Calculated properties

cubic In2O3, nitrogen dopant on an oxygen site paired with a magnesium dopant on an indium site, charge +2, spin 1, on the In site with 6 O at a mean 2.19 Å, about C1 symmetry, nucleus: N with 1 O at 1.26 Å, 1 Mg at 2.33 Å and 2 In at 2.51 to 2.55 Å, part of the defect and with the most spin; HSE06; principal ¹⁴N hyperfine value (smallest in size) -15.6 MHz; principal ¹⁴N hyperfine value (middle in size) 34.8 MHz; principal ¹⁴N hyperfine value (largest in size) 39.1 MHz; core-polarization part of the isotropic ¹⁴N hyperfine coupling -33.5 MHz
hexagonal BN, boron-site vacancy paired with an oxygen dopant on a nitrogen site, at the measured lattice, charge 0, spin 1, about C2v symmetry, nucleus: N with 3 B at 1.44 to 1.46 Å, 2.37 Å from the atom with the most spin, mean of 2 alike; HSE06; principal ¹⁴N hyperfine value (smallest in size) 5.76 MHz; principal ¹⁴N hyperfine value (middle in size) 5.77 MHz; principal ¹⁴N hyperfine value (largest in size) 10.0 MHz; core-polarization part of the isotropic ¹⁴N hyperfine coupling -1.18 MHz
bixbyite Y2O3, nitrogen dopant on an oxygen site paired with a germanium dopant on an yttrium site, charge -1, spin 1/2, on the Y site with 6 O at a mean 2.28 Å, about C1 symmetry, nucleus: N with 1 Ge at 1.82 Å and 3 Y at 2.30 to 2.41 Å, part of the defect, 1.82 Å from the atom with the most spin; HSE06 (remark: this charge is never the stable one); principal ¹⁴N hyperfine value (smallest in size) 15.8 MHz; principal ¹⁴N hyperfine value (middle in size) 16.0 MHz; principal ¹⁴N hyperfine value (largest in size) 40.8 MHz; core-polarization part of the isotropic ¹⁴N hyperfine coupling -7.91 MHz
alpha-GaN, beryllium dopant on a gallium site paired with an aluminum dopant on a gallium site, charge 0, spin 1/2, about Cs symmetry, nucleus: N with 4 Ga at 1.95 Å, 2.99 Å from the atom with the most spin, mean of 2 alike; HSE06; principal ¹⁴N hyperfine value (smallest in size) 1.31 MHz; principal ¹⁴N hyperfine value (middle in size) 1.34 MHz; principal ¹⁴N hyperfine value (largest in size) 8.60 MHz; core-polarization part of the isotropic ¹⁴N hyperfine coupling -2.33 MHz